DFT results

With PET-OMAD-S+D3(BJ) (machine-learned potential), we obtain for Zn5Se2Te3 in R3m a B_0 of 59 GPa.
Calculations on Na₂BaSiS₄ in I4̄2m with DFT (PBEsol) yield a B_0 of 36 GPa.
Calculations on Co4Pt in Immm with PET-OMat-S (machine-learned potential) yield a B_0 of 166 GPa.
Calculations on Co₄AgRuAl₄ in P2/m with SevenNet-0 (machine-learned potential) yield a B_0 of 160 GPa.
Calculations on Ti₆Co₄CuAg in I4/mmm with DFT (PBEsol) yield a B_0 of 159 GPa.
With PET-OMat-S (machine-learned potential), we obtain for CoAlGe in P4/nmm a B_0 of 120 GPa.
With MACE-MPA-0 (machine-learned potential), we obtain for InAl₃N₂As₂ in Cm a B_0 of 84 GPa.
With PET-OMAD-S (machine-learned potential), we obtain for Sc₂InAlN₄ in Pm a B_0 of 144 GPa.